Simulation summary

| compound | space group | method | remark | result |
|---|---|---|---|---|
| La2YIn9 | P4/mmm | r2SCAN | - | interband part of Im ε(ω) at a photon energy of 0.5 eV 60; interband part of Im ε(ω) at a photon energy of 0.75 eV 26; interband part of Im ε(ω) at a photon energy of 1 eV 41; interband part of Im ε(ω) at a photon energy of 1.25 eV 43; interband part of Im ε(ω) at a photon energy of 1.5 eV 37; interband part of Im ε(ω) at a photon energy of 2 eV 23 |
| Mn2Ru3Ga | #65 | r2SCAN | - | average QTAIM charge of Mn 0.72 e; average QTAIM charge of Ru -0.62 e; average QTAIM charge of Ga 0.43 e |
| C5H14AsNO4 | #4 | r2SCAN | - | r2SCAN band gap before spin-orbit correction 5.41 eV |
| CoC4N2H4Cl2 | #65 | r2SCAN+rVV10 shifted to the HSE06 gap | - | index of refraction for a-polarized light (589 nm) 2.07; b-axis refractive index at 589 nm 2.01; refractive index for 589 nm light polarised parallel to the c-axis 1.79 |
| HfNiIrIn | F-43m | HSE06 | - | calculated band-gap energy 0.5 eV |
| La3Ge3Br2 | #12 | r2SCAN+rVV10 | - | interband part of Im ε(ω) at a photon energy of 0.5 eV 17; interband part of Im ε(ω) at a photon energy of 0.75 eV 10; interband part of Im ε(ω) at a photon energy of 1 eV 9.9; interband part of Im ε(ω) at a photon energy of 1.25 eV 6.7; interband part of Im ε(ω) at a photon energy of 1.5 eV 6.9; interband part of Im ε(ω) at a photon energy of 2 eV 9.4 |
| Y4Rh3In | #123 | r2SCAN | - | interband part of Im ε(ω) at a photon energy of 0.5 eV 41; interband part of Im ε(ω) at a photon energy of 0.75 eV 30; interband part of Im ε(ω) at a photon energy of 1 eV 25; interband part of Im ε(ω) at a photon energy of 1.25 eV 16; interband part of Im ε(ω) at a photon energy of 1.5 eV 10; interband part of Im ε(ω) at a photon energy of 2 eV 7.9 |
| In3Ga8Al3 | #71 | r2SCAN | - | plasma frequency 6.74 eV; root-mean-square Fermi velocity 10.1 ×10⁵ m/s; ρ·λ 11.7 ×10⁻¹⁶ Ω m²; ω_p,min 6.09 eV; ħω_p (max) 7.59 eV; ρλ along the most favorable axis 9.59 ×10⁻¹⁶ Ω m² |
| Ti3CrIr2 | #123 | r2SCAN | - | modulus of the Cr atomic spin moment with SO coupling 1.06 μB; net spin moment μ_S from a spin-orbit calculation 0.28 μB per formula unit |
| KNaPtF6 | #149 | r2SCAN | - | magnitude of C_Q(Na) 1.87 MHz; highest nuclear quadrupole resonance frequency of sodium 0.937 MHz; EFG V_zz (F) 21.2 ×10²¹ V/m²; η of the EFG at F 0.08 |
| Na4Np3PuS8 | #166 | r2SCAN shifted to the HSE06 gap | - | calculated E_onset − E_g 0.08 eV; threshold energy for direct absorption of 10 per micrometer 1.57 eV; 589 nm absorption coefficient due to k-conserving transitions 20 per μm; ideal solar conversion efficiency of a 0.5 micron thick PV cell without phonon-assisted absorption 31.1 % |
| C26H28Cl2N4O2RuS2 | C2 | r2SCAN+rVV10 shifted to the HSE06 gap | - | threshold energy for direct absorption of 1 per micrometer 3.12 eV; calculated E_onset − E_g 0.11 eV; threshold energy for direct absorption of 10 per micrometer 3.16 eV; 589 nm absorption coefficient due to k-conserving transitions 0.00 per μm; ideal solar conversion efficiency of a 0.5 micron thick PV cell without phonon-assisted absorption 2.7 % |
| Ru2GaAl | #123 | r2SCAN | metallic, and in good metals electrons carry most of the heat | κ_el at 300 K from the Wiedemann–Franz relation 84 W m⁻¹ K⁻¹; bulk-to-shear modulus ratio 2.01; longitudinal sound velocity 6.36 km/s; transverse elastic wave velocity v_t 3.48 km/s; average sound speed v_avg 3.88 km/s; θ_D 487 K; minimum lattice thermal conductivity κ_min 1.3 W m⁻¹ K⁻¹ |
| PrAgPb | #186 | r2SCAN | - | Pb 6p orbital occupancy per atom 3.2; DOS-weighted average of E − E_F over occupied Pb 6p states -2.19 eV |
| Ti3TeO8 | P1 | r2SCAN | - | n-type DOS effective mass 6.7 m_0; N_C (300 K) 4.3e+20 cm⁻³; splitting between the lowest and second-lowest conduction bands 0.07 eV; hole eff. mass 5.7 m_0; valence-band density-of-states effective mass 7.5 m_0; VB effective density of states at 300 K 5.2e+20 cm⁻³ |
| (C12H14N2)Br2 | #2 | r2SCAN+rVV10 | - | average QTAIM charge of C 0.21 e; average QTAIM charge of H 0.12 e; average QTAIM charge of N -1.34 e; average QTAIM charge of Br -0.76 e |